- non-crystalline Al2O3, reaction Al-O + H2S → Al-SH + H-O of one molecule with one Al-O bond, single representative site, initially r(Al–O) = 1.77 Å, 5 O on the attacked Al, 3 Al on the leaving O, angles to the bond 127°/130°, final state (FS): r2SCAN+rVV10 (remark: a learned potential made the glass; other bonds change too; the molecule falls apart with no barrier; the attacked bond doesn't fully break) distance of the departing oxygen atom from the attacked aluminum atom 2.00 Å, separation between the Al under attack and the incoming molecule's S 2.39 Å, distance of the transferred hydrogen atom from the molecule's sulfur atom 3.43 Å, O···H distance (leaving atom to transferred atom) 0.98 Å
- non-crystalline Zr2Al2O7, reaction Al-O + HF → Al-F + H-O of one molecule with one Al-O bond, at one 1.78 Å bond picked as typical, with the attacked Al bonded to 5 O, and the leaving O to 2 Al and 1 Zr at angles of 95° and 136° to the bond, in the product: r2SCAN+rVV10 (remark: a learned potential made the glass; other bonds change too; the molecule falls apart with no barrier; the attacked bond doesn't fully break) distance of the departing oxygen atom from the attacked aluminum atom 1.87 Å, separation between the Al under attack and the incoming molecule's F 1.75 Å, distance of the transferred hydrogen atom from the molecule's fluorine atom 1.92 Å, O···H distance (leaving atom to transferred atom) 0.98 Å
- non-crystalline HfAl2O5, reaction Al-O + NH3 → Al-NH2 + H-O of one molecule with one Al-O bond, at one 1.79 Å bond picked as typical, with the attacked Al bonded to 4 O, and the leaving O to 1 Al and 2 Hf at angles of 120° and 128° to the bond, in the product: r2SCAN+rVV10 (remark: a learned potential made the glass; other bonds change too; the attacked bond doesn't fully break) distance of the departing oxygen atom from the attacked aluminum atom 1.91 Å, separation between the Al under attack and the incoming molecule's N 2.03 Å, distance of the transferred hydrogen atom from the molecule's nitrogen atom 3.39 Å, O···H distance (leaving atom to transferred atom) 1.01 Å